Computed values

Si-doped monoclinic ZrO<sub>2</sub> (P21/c) with 6.25% of cation sites doped and uncompensated O vacancies on 3.12% of O sites (fully relaxed, single Zr<sub>30</sub>Si<sub>2</sub>O<sub>62</sub> SQS) was studied in r2SCAN meta-GGA (remark: not checked against measurements), where its smallest of the three pseudocubic lattice parameters equals 5.157 Å, its median of the three pseudocubic lattice parameters equals 5.185 Å and its pseudocubic long-axis length equals 5.370 Å.